PBEsol on HSE06 geometries gives the calcium-arsenic pair (Ca_{Ga}–As_{N}) in gallium(III) nitride (charge 0, spin 1/2, about C3v symmetry, nucleus: Ga with 3 N at 1.91 to 1.95 Å and 1 As at 2.28 Å, 2.28 Å from the atom with the most spin, mean of 3 alike) (remark: the isotropic part lacks core polarization) an isotropic ⁶⁹Ga hyperfine coupling a of -35.6 MHz and an axial ⁶⁹Ga hyperfine coupling b (A∥ = a + 2b) of 2.51 MHz.
DD-PBE0 on HSE06 geometries predicts that a substitutional rhenium impurity at the gallium site (Re_{Ga}) in beta-gallium(III) oxide (C2/m, No. 12) (charge +2, spin 1, on the Ga site with 6 O at a mean 2.00 Å, about C1 symmetry, nucleus: Ga with 4 O at 1.81 to 1.92 Å, 3.41 Å from the atom with the most spin) (remark: the isotropic part lacks core polarization) has an isotropic ⁶⁹Ga hyperfine coupling a of 30.8 MHz and an axial ⁶⁹Ga hyperfine coupling b (A∥ = a + 2b) of 2.11 MHz.